DFT results

Mg on Ga's site next to O on P's site in zinc-blende GaP [F-43m] (charge -2) was studied in DFT-r2SCAN (remark: such values missed their lab check, which had only other elements; one k-point can split like atoms by about 0.3 eV), where its initial-state Ga 2p core-level binding-energy shift relative to the perfect crystal, averaged over 2 atoms 2.5 Å from the defect center equals -0.40 eV, its Ga 2p initial-state CLS (binding-energy scale, perfect-crystal reference) of one atom at a distance of 2.7 Å from the defect centre equals -1.34 eV, its P 2p initial-state CLS (binding-energy scale, perfect-crystal reference) of one atom at a distance of 2.9 Å from the defect centre equals -1.11 eV, its initial-state P 2p core-level binding-energy shift relative to the perfect crystal, averaged over 2 atoms 3.3 Å from the defect center equals -1.12 eV, its initial-state P 2p core-level binding-energy shift relative to the perfect crystal, averaged over 2 atoms 3.6 Å from the defect center equals -0.57 eV and its initial-state P 2p core-level binding-energy shift relative to the perfect crystal, averaged over 2 atoms 3.8 Å from the defect center equals -0.39 eV. The Cu-Li pair (Cu$_\text{Ga}$–Li$_\text{i}$) in zinc-blende gallium(III) arsenide (q = -1) was studied in DFT-r2SCAN (remark: such values missed their lab check, which had only other elements; one k-point can split like atoms by about 0.3 eV), where its initial-state Ga 2p core-level binding-energy shift relative to the perfect crystal, averaged over 3 atoms 3.3 Å from the defect center equals -0.17 eV, its Ga 2p initial-state CLS (binding-energy scale, perfect-crystal reference) of one atom at a distance of 4.1 Å from the defect centre equals -0.31 eV and its initial-state Ga 2p core-level binding-energy shift relative to the perfect crystal, averaged over 3 atoms 4.9 Å from the defect center equals -0.39 eV.